{"compound": "GaYSe3", "space_group": "Pnma", "method": "MACE-MPA-0+D3(BJ) (machine-learned potential)", "remark": "without LO-TO splitting", "highest Γ-point phonon frequency [cm-1]": 208}
{"compound": "Ir4Cr", "space_group": "I4/m", "method": "SevenNet-l3i5 (machine-learned potential)", "remark": "without LO-TO splitting", "highest Γ-point phonon frequency [cm-1]": 237}
{"compound": "Sc2InO", "space_group": "R-3m", "method": "DFT (PBEsol)", "remark": "without LO-TO splitting", "highest Γ-point phonon frequency [cm-1]": 442}
{"compound": "Hf3NiN", "space_group": "Cmcm", "method": "PET-OMAD-S (machine-learned potential)", "remark": "without LO-TO splitting", "highest Γ-point phonon frequency [cm-1]": 519}
{"compound": "CoNbTaTi", "space_group": "F-43m", "method": "MACE-MPA-0 (machine-learned potential)", "remark": "without LO-TO splitting", "highest Γ-point phonon frequency [cm-1]": 203}
{"compound": "MoFeB2", "space_group": "Amm2", "method": "SevenNet-0 (machine-learned potential)", "remark": "without LO-TO splitting", "highest Γ-point phonon frequency [cm-1]": 577}
{"compound": "WHfN", "space_group": "P4/nmm", "method": "DFT (PBEsol)", "remark": "without LO-TO splitting", "highest Γ-point phonon frequency [cm-1]": 601}
{"compound": "Ba2Cu6In", "space_group": "P-3m1", "method": "PET-OMat-S (machine-learned potential)", "remark": "without LO-TO splitting", "highest Γ-point phonon frequency [cm-1]": 157}
{"compound": "Zn2Ag2Sr3Sb4", "space_group": "P-3m1", "method": "SOGGA", "remark": "without LO-TO splitting", "highest Γ-point phonon frequency [cm-1]": 183}
{"compound": "Al6RhRuW4", "space_group": "P-3m1", "method": "PET-OMat-S (machine-learned potential)", "remark": "without LO-TO splitting", "highest Γ-point phonon frequency [cm-1]": 571}
{"compound": "ScCd2CuTe4", "space_group": "I-42m", "method": "PET-MAD-S 1.6 (machine-learned potential)", "remark": "without LO-TO splitting", "highest Γ-point phonon frequency [cm-1]": 242}
{"compound": "Ru2La3Si3", "space_group": "C2/m", "method": "PET-OMat-S (machine-learned potential)", "remark": "without LO-TO splitting", "highest Γ-point phonon frequency [cm-1]": 418}